r²SCAN ΔSCF predicts that an In atom (neighbours O at 2.11, 2.18, 2.22, 2.32 and 2.50 Å; H at 1.75 Å; nearest metal In at 3.17 Å; 1.75 Å from the defect) at interstitial H (charge -1; as H on metal; nearest metals In at 1.8 Å, In at 2.1 Å, In at 2.8 Å, Ga at 3.1 Å and In at 3.2 Å) in a-In–Ga–Zn–O with cation ratio In:Ga:Zn = 2:1:1 (remark: not checked against measurements; a learned potential made the glass; usually not the lowest form at this charge; without the cell's charged background, about 0.2 eV higher per unit of positive charge) has an In 3d chemical shift in binding energy, referenced to the average of all In sites in the defect-free film of -0.14 eV.